Calculated properties

## K<sub>2</sub>BiO<sub>3</sub> (C2/m)
HSE results
computed band gap with spin-orbit coupling: 0.00 eV

## HfCuAuZn (F-43m)
r²SCAN results
computed band gap with spin-orbit coupling: 0.00 eV

## Fe<sub>2</sub>NiPt<sub>3</sub> (Cmmm)
r²SCAN results
computed band gap with spin-orbit coupling: 0.00 eV

## Au<sub>4</sub>GeBi (F-43m)
r²SCAN results
computed band gap with spin-orbit coupling: 0.00 eV

## Ag<sub>2</sub>PbCuBr<sub>6</sub> (P1)
r2SCAN+U+rVV10 results
computed band gap with spin-orbit coupling: 0.00 eV

## Cu<sub>3</sub>Sn<sub>4</sub> (C2/m)
r²SCAN results
computed band gap with spin-orbit coupling: 0.00 eV

## Ca<sub>4</sub>LaTe<sub>5</sub> (I4/mmm)
r2SCAN+rVV10 results
computed band gap with spin-orbit coupling: 0.00 eV

## Sc<sub>2</sub>Pt<sub>3</sub>Cu<sub>3</sub> (Pmmm)
r²SCAN results
computed band gap with spin-orbit coupling: 0.00 eV

## HfFeRhSn (F-43m)
r²SCAN results
computed band gap with spin-orbit coupling: 0.00 eV

## BaIr2Sn2 (I4/mmm)
r²SCAN results
computed band gap with spin-orbit coupling: 0.00 eV

## Y<sub>2</sub>Au<sub>2</sub>Zn<sub>15</sub> (R-3m)
r²SCAN results
computed band gap with spin-orbit coupling: 0.00 eV

## Pd<sub>2</sub>Au<sub>6</sub>Al (C2/m)
r²SCAN results
computed band gap with spin-orbit coupling: 0.00 eV

## CoHf<sub>4</sub>S<sub>8</sub> (C2/m)
r²SCAN results
computed band gap with spin-orbit coupling: 0.00 eV

## Yb<sub>6</sub>RuO<sub>12</sub> (R-3)
r²SCAN results
computed band gap with spin-orbit coupling: 0.00 eV

## FePd<sub>2</sub>Pt<sub>9</sub> (P4/mmm)
r²SCAN results
computed band gap with spin-orbit coupling: 0.00 eV

## Y2Ir5ZnB2 (P4/mbm, No. 127)
r²SCAN results
computed band gap with spin-orbit coupling: 0.00 eV

## Pd<sub>5</sub>Ag<sub>2</sub>Te (I4mm)
HSE results
computed band gap with spin-orbit coupling: 0.00 eV

## Zr<sub>3</sub>PtN (Cmcm)
r²SCAN results
computed band gap with spin-orbit coupling: 0.00 eV

## Pd<sub>2</sub>Ag<sub>9</sub>Au (P-1)
r²SCAN results
computed band gap with spin-orbit coupling: 0.00 eV

## LiRe<sub>2</sub>O<sub>2</sub>F<sub>6</sub> (C2)
r²SCAN results
computed band gap with spin-orbit coupling: 0.00 eV

## MnCoPtGa (F-43m)
r²SCAN results
computed band gap with spin-orbit coupling: 0.00 eV

## Y2AcS4 (Cmcm)
r²SCAN results
computed band gap with spin-orbit coupling: 0.00 eV

## Hf<sub>2</sub>IrIn (P4/mmm)
r²SCAN results
computed band gap with spin-orbit coupling: 0.00 eV

## Cs<sub>3</sub>Ag<sub>2</sub>PbCl<sub>9</sub> (P-3m1)
r2SCAN+rVV10 results
computed band gap with spin-orbit coupling: 0.00 eV

## Ba4CaPu3O12 (C2/m)
r2SCAN+U results
computed band gap with spin-orbit coupling: 0.89 eV

## Ni6Pd5Pt (Immm)
r²SCAN results
computed band gap with spin-orbit coupling: 0.00 eV

## La4Sb3Te (P2/c)
r2SCAN+rVV10 results
computed band gap with spin-orbit coupling: 0.00 eV

## ScTa<sub>4</sub>S<sub>8</sub> (P6<sub>3</sub>/mmc)
HSE results
computed band gap with spin-orbit coupling: 0.00 eV

## RaHfAs<sub>2</sub> (R-3m)
HSE results
computed band gap with spin-orbit coupling: 0.00 eV

## Ca<sub>2</sub>Au<sub>6</sub>Zn<sub>9</sub> (P6/mmm)
r²SCAN results
computed band gap with spin-orbit coupling: 0.00 eV

## Pu<sub>2</sub>HCl<sub>3</sub> (C2/m)
r²SCAN results
computed band gap with spin-orbit coupling: 0.00 eV

## FeNiPt2 (P4/mmm)
r²SCAN results
computed band gap with spin-orbit coupling: 0.00 eV